Computed values

tin(II) selenide, 2D slab, in-plane strain: +1.2%, biaxial | LDA | strain energy 2.709 meV atom⁻¹ | average in-plane stress σ2D (+ tensile, − compressive) 0.788 N/m
Ga4AlPAs4 in R3m, +1% biaxial strain in the (0001) plane | PBEsol | strain energy 2.094 meV atom⁻¹ | average in-plane stress (tensile positive) 1.598 GPa
B2 MgAg, -1.5% strain applied along the [110] axis | EAM (force field) | strain energy -0.567 meV atom⁻¹ | uniaxial stress (+ tensile, − compressive) 0.735 GPa
tetragonal BaTiO3 in P4mm, -0.5% uniaxial strain along [100] | PBE | strain energy 0.189 meV atom⁻¹ | uniaxial stress (+ tensile, − compressive) -0.906 GPa
marcasite-type ruthenium diantimonide, (001) plane strained biaxially by +1% | PBEsol | strain energy 4.245 meV atom⁻¹ | average in-plane stress (tensile positive) 3.257 GPa
rhombohedral CdHgSSe in R3m, +0.8% strain applied along the [0001] axis | PET-OMAD-S (machine-learned potential) | strain energy 0.332 meV atom⁻¹ | uniaxial stress (+ tensile, − compressive) 0.482 GPa
InAlAs2 in P3m1, +2.4% uniaxial strain along [0001] | optB88-vdW (remark: doubtful: it includes the strain energy of another functional's geometry) | strain energy -3.010 meV atom⁻¹
trigonal In2AlP2As in P3m1, (0001) plane strained biaxially by -3% | GFN1-xTB (tight binding) | strain energy 17.12 meV atom⁻¹ | average in-plane stress (tensile positive) -3.826 GPa
tetragonal GeScSbTe4 in I-4m2, +1.5% strain applied along the [001] axis | PBE | strain energy 1.938 meV atom⁻¹ | uniaxial stress (+ tensile, − compressive) 1.328 GPa
PbSnSSe in Pmm2, +1.5% shear strain between [010] and [100] | SevenNet-l3i5 (machine-learned potential) | strain energy 0.227 meV atom⁻¹ | shear stress component 0.174 GPa
hexagonal Ta2NbN3 in P-6, (10-10) plane strained biaxially by -1% | PBE | strain energy 4.394 meV atom⁻¹ | average in-plane stress (tensile positive) -6.233 GPa
trigonal NbMo2 in P-3m1, (0001) plane strained biaxially by +3.6% | PET-OMAD-S (machine-learned potential) | strain energy 33.08 meV atom⁻¹ | average in-plane stress (tensile positive) 9.603 GPa
orthorhombic NaLiO8Cl2 in Amm2, (100) plane strained biaxially by +2.4% | PBE | strain energy 0.352 meV atom⁻¹ | average in-plane stress (tensile positive) 0.512 GPa
orthorhombic Pb2STe in Pmm2, (100) plane strained biaxially by -1.5% | MACE-MPA-0 (machine-learned potential) | strain energy 2.677 meV atom⁻¹ | average in-plane stress (tensile positive) -0.902 GPa
trigonal HfMoCN in P3m1, (0001) in-plane biaxial strain of +3%, no out-of-plane cell relaxation | PET-OMat-S (machine-learned potential) | strain energy 36.09 meV atom⁻¹ | average in-plane stress (tensile positive) 16.29 GPa
Hf2TiSnS8, 2D slab, in-plane strain: +0.8%, biaxial | PBEsol | strain energy 1.173 meV atom⁻¹ | average in-plane stress σ2D (+ tensile, − compressive) 0.725 N/m
InGaO3 in R-3, +3.6% biaxial strain in the (0001) plane, other dimensions held | PET-OMAD-S+D3(BJ) (machine-learned potential) | strain energy 39.68 meV atom⁻¹ | average in-plane stress (tensile positive) 14.71 GPa
tetragonal Cd2SSe in P-4m2, (110) plane strained biaxially by +1.5% | PBE | strain energy 1.468 meV atom⁻¹ | average in-plane stress (tensile positive) 0.641 GPa
EuOs4Sb12 in Im-3, +3% uniaxial strain along [111], other dimensions held | CHGNet 0.3.0 (machine-learned potential) | strain energy 5.865 meV atom⁻¹ | uniaxial stress (+ tensile, − compressive) 2.458 GPa
CdSnGe2O7 in C2, -2.4% biaxial strain in the (001) plane, other dimensions held | r2SCAN (remark: doubtful) | strain energy 15.44 meV atom⁻¹
orthorhombic MgZn3O4 in Pmm2, (001) in-plane biaxial strain of -3%, no out-of-plane cell relaxation | PBEsol | strain energy 21.44 meV atom⁻¹ | average in-plane stress (tensile positive) -9.942 GPa
hexagonal MoSSe in P-6m2, under +1.8% shear between [1-100] and [11-20] | PBE+D3(BJ) | strain energy 1.500 meV atom⁻¹ | shear stress component 1.452 GPa
β-manganese(IV) oxide in P42/mnm, +2% strain applied along the [001] axis | MACE-MPA-0 (machine-learned potential) | strain energy 3.344 meV atom⁻¹ | uniaxial stress (+ tensile, − compressive) 5.444 GPa
orthorhombic Nb3VCN3 in Pmm2, -1% strain applied along the [010] axis | PET-OMAD-S (machine-learned potential) | strain energy 1.735 meV atom⁻¹ | uniaxial stress (+ tensile, − compressive) -5.574 GPa
MgZn2O3 in Cm, +0.8% biaxial strain in the (001) plane | PET-OMat-S (machine-learned potential) | strain energy 1.046 meV atom⁻¹ | average in-plane stress (tensile positive) 1.649 GPa
rhombohedral Mg2CdZn3O6 in R3, +2.4% strain applied along the [0001] axis | PBEsol | strain energy 2.437 meV atom⁻¹ | uniaxial stress (+ tensile, − compressive) 2.783 GPa
trigonal carborundum in P3m1, (10-10) plane strained biaxially by -2.4% | PBEsol | strain energy 21.67 meV atom⁻¹ | average in-plane stress (tensile positive) -14.22 GPa
tetragonal stannous oxide, (001) plane strained biaxially by +0.5% | optB88-vdW | strain energy 0.443 meV atom⁻¹ | average in-plane stress (tensile positive) 0.709 GPa
trigonal GeSi3O8 in P3, (11-20) plane strained biaxially by -2% | PET-OMat-S+D3(BJ) (machine-learned potential) | strain energy -9.098 meV atom⁻¹ | average in-plane stress (tensile positive) 0.812 GPa
monoclinic FeNbSe4 in Cm, (100) in-plane biaxial strain of +1%, no out-of-plane cell relaxation | r2SCAN (remark: doubtful: it includes the strain energy of another functional's geometry) | strain energy -6.901 meV atom⁻¹
WIn2B2 in Imm2, +1.12% shear strain between [100] and [010] | PET-OMat-S (machine-learned potential) | strain energy 0.065 meV atom⁻¹ | shear stress component 0.178 GPa
β-lithium beryllium silicate, +1.5% strain applied along the [010] axis | CHGNet 0.3.0+D3(BJ) (machine-learned potential) | strain energy 0.725 meV atom⁻¹ | uniaxial stress (+ tensile, − compressive) 1.810 GPa